Calculated properties

substitutional Sb at the B site with an adjacent H adatom in a freestanding h-BN monolayer was studied in r2SCAN+rVV10, where its charge state with the lowest formation energy at midgap EF equals 0.00 e.
an Al atom at an interstitial site inside a suspended 2H-WS2 monolayer was studied in r2SCAN+rVV10 (remark: a further charge may be stable), where its charge state with the lowest formation energy at midgap EF equals 0.00 e.
Within rev-vdW-DF2, Mn on W's site beside O on Se's site in free-standing monolayer 2H-WSe2 is found to have a charge state with the lowest formation energy at midgap EF of 0.00 e.
Within rev-vdW-DF2, C on Se's site beside a vacancy of Se across the layer in free-standing monolayer 2H-MoSe2 is found to have a charge state with the lowest formation energy at midgap EF of 0.00 e.
Within rev-vdW-DF2, F_Se in free-standing puckered monolayer SnSe is found to have a charge state with the lowest formation energy at midgap EF of 1 e.